Calculated properties

crystal, symmetry, case, functional, volume [Å³/atom]
Cr3Ge, Pm-3n, -3% biaxial strain in the (111) plane, DFT-HSE06, 11.1
AlPtSr2, "R3m, rhombohedral", under uniaxial strain of -1% in the [11-20] direction, BEEF-vdW, 34.4
C4NbTaV2, "Pmm2, orthorhombic", -, DFT-r2SCAN, 10.1
Co3NiSi8, Pm-3m, +1.5% biaxial strain in the (110) plane, HISS, 12.4